{"compound": "Li3Ga2AlO6", "space_group": "C2/m", "method": "MACE-MPA-0+D3(BJ) (machine-learned potential)", "lowest optical phonon at the zone centre (negative if imaginary) [cm⁻¹]": 155.9}
{"compound": "(001) tantalum disilicide surface", "space_group": "#139", "system": "film thickness 12.2 Å", "method": "RPBE", "density of states within about 0.2 eV of the Fermi level [states/eV per atom]": 0.332}